First-principles data

cubic Dy₂V₂O₇ (space group Fd3̄m)
functional: PBEsol+DMFT at 600 K, paramagnetic
remark: 4f moments left out; 4f levels left out
largest instantaneous local moment along one axis by DMFT: 1.52 μB
paramagnet's largest lasting local moment along one axis by DMFT: 0.99 μB
gap of the paramagnet by DMFT: 0.3 eV

knebelite (MnFeSiO₄), couplings: orders-hse06, transition: Néel, kelvin: 300
functional: HSE06 fit to orders, Monte Carlo
remark: classical, and 64 K with the quantum factor
Néel temperature by the fit to orders in HSE06: 45 K

tetragonal ZrCuSiAs (space group P4/nmm), (110) slab
functional: r2SCAN
surface energy: 1.54 J/m2

orthorhombic Sm₄InSe₂ (space group Cmcm), (012) slab
functional: r2SCAN+rVV10
work function: 3.61 eV

cubic LiPtBi (space group F4̄3m)
functional: r2SCAN, harmonic
lowest optical phonon at Γ (negative if imaginary) by r2SCAN: 128 cm⁻¹
highest phonon at Γ without the LO shift by r2SCAN: 290 cm⁻¹
lowest phonon among the waves that double the cell (negative if imaginary) by r2SCAN: 36 cm⁻¹
most imaginary phonon (negative, or 0 if there is none) by r2SCAN: 0 cm⁻¹
top of the phonon spectrum by r2SCAN: 299 cm⁻¹
mean phonon frequency by r2SCAN: 153 cm⁻¹

orthorhombic dicobalt germanide (space group Pnma)
functional: r2SCAN
shear modulus: 86 GPa
Young's modulus: 225 GPa

hexagonal CaB₂C₆ (space group P6/mmm)
functional: r2SCAN
density: 2.15 g/cm³
cohesive energy: 6.90 eV/atom
states at Fermi level: 0.038 per eV per atom

La2MgSnO6 (space group P21/c)
functional: HSE06
calculated least direct gap: 6.07 eV
density: 6.63 g/cm³
energy above competing phases: 1 meV/atom